1. slab model of the orthorhombic Pca21 ZrO₂ (100) surface (free-standing, 6 cation layers), polar axis c, 1×2 cell, bare, doped with 1 N for O and 1 F for O per 51 Å² cell, dopants in the outermost cation layer: r2SCAN on r2SCAN+rVV10 geometries (remark: the same calculation in r2SCAN+rVV10 missed its lab check; the doped film is only metastable with the dopants in the middle) dopant segregation energy ΔE_seg from the middle of the film (negative when favoured) -0.790 eV per N
2. slab model of the orthorhombic Pca21 HfO₂ (100) surface (free-standing, 6 cation layers), polar axis c, 1×2 cell, bare, doped with 1 N for O and 1 F for O per 51 Å² cell, dopants in the second cation layer: one-shot HSE06 on r2SCAN+rVV10 orbitals and geometries (remark: the same calculation in r2SCAN+rVV10 missed its lab check; the doped film is only metastable; the doped film is only metastable with the dopants in the middle) dopant segregation energy ΔE_seg from the middle of the film (negative when favoured) -0.130 eV per N